Calculated properties

Compound & Space group & Method & Result \\
\hline
In$_3$AlAs$_3$Sb & Pmm2, No. 25 & PBEsol & ΔH$_f$ -0.20 eV per atom \\
Sb$_6$WO$_{12}$ & R$\bar{3}$, No. 148 & PBEsol & ΔH$_f$ -1.50 eV per atom \\
Sn$_4$Ge$_3$Pb$_3$ & R3m, No. 160 & r2SCAN & theoretical density 6.546 g/cm3; avg. NN distance r$_{NN}$ 2.716 Å; unit cell dimension a 4.541 Å; c 56.01 Å; average distance from Pb to its 4 nearest neighbors 2.848 Å \\
AuAgCu & Imm2, No. 44 & HSE06 & calculated energy gap 0.00 eV \\